Computed values

WS2 on In2Se3-up / r²SCAN+rVV10 with HSE06 band edges / CBM of the top layer relative to the bottom layer 1.45 eV
monolayer WTeSe stacked on monolayer WSeTe / r²SCAN+rVV10 with HSE06 band edges / CBM of the top layer relative to the bottom layer -0.677 eV
monolayer InOCl stacked on monolayer GeI₂ / r²SCAN+rVV10 with HSE06 band edges / CBM of the top layer relative to the bottom layer -0.890 eV
monolayer HfS₂ stacked on monolayer MoS₂ / r²SCAN+rVV10 with HSE06 band edges / CBM of the top layer relative to the bottom layer -0.696 eV
monolayer WS₂ stacked on monolayer MoTeSe / r²SCAN+rVV10 with HSE06 band edges / CBM of the top layer relative to the bottom layer 0.368 eV
monolayer PdSe₂ stacked on monolayer HfS₂ / r²SCAN+rVV10 with HSE06 band edges / CBM of the top layer relative to the bottom layer 1.08 eV
CdPSe3 on WSTe / r²SCAN+rVV10 with HSE06 band edges / CBM of the top layer relative to the bottom layer -0.872 eV
monolayer Mo₀.₂₅W₀.₇₅Te₂ stacked on monolayer PtS₂ / r²SCAN+rVV10 with HSE06 band edges / CBM of the top layer relative to the bottom layer 0.556 eV
monolayer Mg(OH)₂ stacked on monolayer GaS / r²SCAN+rVV10 with HSE06 band edges / CBM of the top layer relative to the bottom layer 2.56 eV
monolayer PtSeTe stacked on monolayer Mo₀.₅W₀.₅S₂ / r²SCAN+rVV10 with HSE06 band edges / CBM of the top layer relative to the bottom layer 0.230 eV
monolayer BiOCl stacked on monolayer Mo₀.₂₅W₀.₇₅S₂ / r²SCAN+rVV10 with HSE06 band edges / CBM of the top layer relative to the bottom layer -0.763 eV
monolayer BN stacked on monolayer SnSe₂ / r²SCAN+rVV10 with HSE06 band edges / CBM of the top layer relative to the bottom layer 3.97 eV